DFT results

MACE-MPA-0 (machine-learned potential) predicts that VCr2Fe6 [Immm] has a G_VRH of 81.45 GPa, a Young's modulus E in the Hill approximation of 211.4 GPa, a largest normal-mode wavenumber at the simulation cell's Brillouin-zone center of 252.3 cm^-1, a Poisson's ratio (Voigt–Reuss–Hill average) of 0.298, a longitudinal sound velocity vl (polycrystalline) of 6.103 km/s and a polycrystalline shear wave velocity of 3.274 km/s.
DFT-PBEsol gives Li2GeS3 [Imm2] a cell volume per atom of 19.8 Å³/atom.
hybrid DFT (HSE06) predicts that AlNi6Mo [P4/mmm] has a density of electronic states g(E) within roughly 0.4 eV on either side of the Fermi level of 0.545 states/eV per atom.
DFT-PBEsol predicts that an O dopant on a N site (site 6 of 7) in VZrHf5N7 [R3m] (4.76% O) (remark: doubtful) has a density of electronic states g(E) within roughly 0.4 eV on either side of the Fermi level of 0.376 states/eV per atom, a spin polarization near EF of 3.63 %, a net spin magnetisation per cell of 0.416 Bohr magnetons and a maximum site-projected spin moment of 0.973 Bohr magnetons.
DFT-PBEsol gives AsNO [Cc] an electron band mass of 0.52 m_0.
DFT (r2SCAN) predicts that a Cr dopant on a vanadium site in V2CaO5 [Pmmn] (1 in 8) (remark: not the ground state) has an a-axis length of 3.538 Å, a b of 11.39 Å, a unit cell dimension c of 4.955 Å, a mean dopant–nearest-neighbour distance of 1.686 Å and a relative change in mean atomic volume of -0.119 %.
hybrid DFT (HSE06) gives a Br dopant on a S site (next to 1 Cd and 3 Hg) in Hg3CdMgS5 [R3m] (1 in 20) (remark: doubtful) a substitution energy of 0.32 eV.
DFT (r2SCAN) gives a neutral Ag antisite on the Ga site in GaAgSc2 [P4/mmm] (32-atom cell) an average outward displacement of the defect's nearest neighbors of 0.030 Å and a max. displacement of host atoms of 0.042 Å.
hybrid DFT (HSE06) predicts that a F dopant on an O site (5-fold site) in CrLiRbO4 [P31c] (1 in 24) has a net spin magnetisation per cell of 1 Bohr magnetons and a maximum site-projected spin moment of 0.941 Bohr magnetons.
DFT-PBEsol predicts that Al2Cu3Ag [P3m1] (remark: without LO-TO splitting) has an ω_max(Γ) of 316 cm^-1.
DFT-PBEsol gives Zn3HgSSe3 [Cm] an E_form of -0.57 eV/atom.
PBEsol+D3(BJ) gives the Al4Np (100) surface [Imma] (8.8 Å film) (remark: not the ground state; doubtful) a magnetic moment per atom of 0.83 μ_B/atom.
HSE06+D3 predicts that CdI2-type SiS2 [P-3m1] has a calculated largest energy gap near the Fermi level of 2.261 eV and a calculated HOMO-LUMO energy gap ΔEHL of 2.261 eV.
DFT (r2SCAN) predicts that a neutral missing La atom in CoLaMg2Ba [P4/mmm] (30-atom cell) has an average outward displacement of the defect's nearest neighbors of 0.195 Å and a max. displacement of host atoms of 0.691 Å.
DFT-PBEsol predicts that the BiMoTi4 (100) surface [C2/m] (14.3 Å film) has a work function of 3.64 eV.
hybrid DFT (HSE06) gives Ga5Cd3Mg [Fmm2] a cell volume per atom of 20.0 Å³/atom.
DFT-PBEsol gives a Ni dopant on an Au site (site 2 of 4) in In2AgAu9 [P4/mmm] (1 in 18) a density of electronic states g(E) within roughly 0.4 eV on either side of the Fermi level of 0.346 states/eV per atom.
DFT (r2SCAN) gives Bi2Lu2Cs2S [I4/mmm] a density of electronic states g(E) within roughly 0.4 eV on either side of the Fermi level of 0.249 states/eV per atom.
HISS gives the MnSi2 (001) surface [I4/mmm] (3.7 Å film) a density of electronic states g(E) within roughly 0.2 eV on either side of the Fermi level of 0.244 states/eV per atom, a spin polarization near EF of -27.09 % and a maximum site-projected spin moment of 3.468 Bohr magnetons.
DFT-PBEsol gives a neutral missing Te atom in a sheet of InTe (36-atom cell) an ionization potential (IP) of 5.23 eV.
DFT (r2SCAN) predicts that Pd4ScLa2Sb3 [P-4m2] has an E_form of -1.04 eV/atom.
DFT (r2SCAN) predicts that La2Be2O5 [C2/c] has an a-axis length of 7.534 Å, a b of 7.350 Å and a unit cell dimension c of 7.432 Å.
hybrid DFT (HSE06) predicts that Sn2SbAsSTe4 [C2/m] has a calculated energy gap of 0.24 eV.
hybrid DFT (HSE06) gives In2Pd4LaMg [R-3m] a density of electronic states g(E) within roughly 0.2 eV on either side of the Fermi level of 0.369 states/eV per atom.
r²SCAN+rVV10 gives the NiSiP2 (11-20) surface [P3m1] (6.9 Å film) a work function of 5.38 eV.
HISS gives the Ag3Au8 (100) surface [C2/m] (13.2 Å film) (remark: doubtful: it includes the strain energy of another functional's geometry) a specific surface energy of 1.07 J/m^2.
DFT (r2SCAN) gives a Sb dopant on a Se site (site 2 of 3) in In2ZnSSe3 [P1] (1 in 15) an a-axis length of 5.722 Å, a b of 5.709 Å, a unit cell dimension c of 6.955 Å, an average bond length at the dopant site (3 nearest neighbors) of 2.735 Å and a relative change in mean atomic volume of 1.197 %.
DFT (r2SCAN) predicts that a N dopant on an O site (next to 1 Ti) in Ti2Sr3O6 [I4/mmm] (3.33% N) has an a-axis length of 3.910 Å, a unit cell dimension c of 20.11 Å, a mean dopant–nearest-neighbour distance of 1.788 Å and a relative change in mean atomic volume of 0.267 %.
hybrid DFT (HSE06) predicts that PbThI2Br4 [Cc] has a calculated energy gap of 3.63 eV.
DFT-PBEsol predicts that the Cu2Ti (10-10) surface [P63/mmc] (8.3 Å film) has a magnetic moment per atom of 0.37 μ_B/atom.
DFT (r2SCAN) predicts that Sn substituting for Cr in L12 CrPt3 [Pm-3m] (1 in 8) (remark: doubtful) has a substitution energy of -0.04 eV.
r²SCAN+SOC predicts that a Nb dopant on a Sb site in famatinite-type Cu3SbSe4 (1 in 4) (remark: doubtful: it includes the strain energy of another functional's geometry) has a substitution energy of -1.68 eV.